DFT results

Task: estimate the r2SCAN meta-GGA result for 99Ru Mössbauer spectroscopy of Dy5Ru19P12 (P-62m).
Answer: mean isomer shift δ with respect to metallic ruthenium -0.39 mm/s

Task: estimate the r2SCAN meta-GGA result for 99Ru Mössbauer spectroscopy of ZrTi5Ru6 (Immm).
Answer: mean isomer shift δ with respect to metallic ruthenium 0.01 mm/s

Q: What does r2SCAN meta-GGA give for 99Ru Mössbauer spectroscopy of ScHf2Ru3 (P-3m1)?
A: The mean isomer shift δ with respect to metallic ruthenium is -0.10 mm/s.

Task: estimate the r2SCAN meta-GGA result for the 99Ru Mössbauer spectrum of Sc5ZrRu4 (P4/mmm).
Answer: mean isomer shift δ with respect to metallic ruthenium -0.10 mm/s

Q: What does r2SCAN meta-GGA give for 99Ru Mössbauer spectroscopy of VCr2Ru5 (Fmm2)?
A: The mean isomer shift δ with respect to metallic ruthenium is 0.09 mm/s.

Task: estimate the r2SCAN meta-GGA result for 99Ru Mössbauer spectroscopy of La4Ru2Pt (Cc).
Answer: mean isomer shift δ with respect to metallic ruthenium 0.02 mm/s

Q: What does r2SCAN meta-GGA give for 99Ru Mössbauer spectroscopy of La7Ru4C9 (C2/m)?
A: The mean isomer shift δ with respect to metallic ruthenium is 0.12 mm/s.

Task: estimate the r2SCAN meta-GGA result for 99Ru Mössbauer spectroscopy of Ru5Ga6 (Immm).
Answer: mean isomer shift δ with respect to metallic ruthenium -0.57 mm/s

Q: What does r2SCAN meta-GGA give for 99Ru Mössbauer spectroscopy of Er10Ru10C19 (Cm)?
A: The mean isomer shift δ with respect to metallic ruthenium is -0.34 mm/s.

Q: What does r2SCAN meta-GGA give for the 99Ru Mössbauer spectrum of Sc3Ru2Ir (P-3m1)?
A: The mean isomer shift δ with respect to metallic ruthenium is -0.16 mm/s.

Q: What does r2SCAN meta-GGA give for 99Ru Mössbauer spectroscopy of Nb5Ru10ZnB4 (P4/m)?
A: The mean isomer shift δ with respect to metallic ruthenium is -0.15 mm/s.

Task: estimate the r2SCAN meta-GGA result for 99Ru Mössbauer spectroscopy of La3Ru2In2 (Pnma).
Answer: mean isomer shift δ with respect to metallic ruthenium -0.39 mm/s